Simulation summary

Q: What does ωB97M-V without VV10//ωB97X-D3(BJ) give for gaseous NiBr2 (name: nickel dibromide)?
A: The μ is 0.00 D.

Q: What does ωB97M-V without VV10//ωB97X-D3(BJ) give for gaseous PClBr2 (name: dibromochlorophosphine)?
A: The μ is 0.47 D and the isotropic static electronic polarizability is 12.7 Å^3.